compound & space group & functional & remark & formation energy [eV/atom] \\
\hline
Rh2Sn3Pb & Fmm2 & WC & doubtful: it includes the strain energy of another functional's geometry & -0.35 \\
hexagonal Pd$_3$Cu & P6$_3$/mmc, #194 & HSE06 & - & -0.11 \\
Rb2BaCd2O4 & C2/m & HSE06 & doubtful: it includes the strain energy of another functional's geometry & -1.42 \\
tetragonal Ti$_5$S$_4$ & I4/m, #87 & r2SCAN & - & -1.45 \\